amorphous Ru60Mo15N25 (a-Ru60Mo15N25), melt-and-quench structure, atoms held fixed; LDA + Kubo-Greenwood on PBEsol geometries (remark: the same calculation in r2SCAN missed its lab check on glasses; a learned potential made the glass); ρ(T → 0): 131 μΩ-cm
TiSi2 in Fddd, randomly placed Mg atoms on Ti sites, 11.9 per 100 lattice sites, or 36% of the Ti sites, atoms at rest, averaged over directions; r²SCAN + Kubo-Greenwood on PBEsol geometries; residual (zero-temperature) resistivity: 106 μΩ-cm; residual resistivity per unit defect concentration: 8.9 μΩ cm per % of sites
cobalt monosilicide (CoSi) in P213, cubic, random distribution of interstitial oxygen, 12.0 for every 100 sites of the host lattice, starting from ferromagnetic order, stationary atoms, mean over transport directions, conductivities of both spins summed; PBEsol + Kubo-Greenwood (remark: not checked against measurements; spin mixing could raise it; unreliable and perhaps mostly an artifact, as the method gives even the perfect crystal a sizable resistivity; the host has few or slow carriers, so it may be off severalfold; functionals differ widely on it; a cell changed shape, which a film might not allow; not fully relaxed); residual (zero-temperature) resistivity: 348 μΩ-cm; residual resistivity per unit defect concentration: 29 μΩ cm per % of sites
amorphous Ru54Al36N10 (a-Ru54Al36N10), melt-and-quench structure, atoms held fixed; r²SCAN + Kubo-Greenwood on PBEsol geometries (remark: this method missed its lab check on glasses; a learned potential made the glass); ρ(T → 0): 206 μΩ-cm
copper dialuminide (CuAl2) in I4/mcm, tetragonal, Mg randomly substituted for Al, 2.9 defects per 100 lattice sites, i.e. 4% of the Al sublattice, static lattice, directionally averaged; r²SCAN + Kubo-Greenwood on PBEsol geometries; residual (zero-temperature) resistivity: 7.0 μΩ-cm; residual resistivity per unit defect concentration: 2.4 μΩ cm per % of sites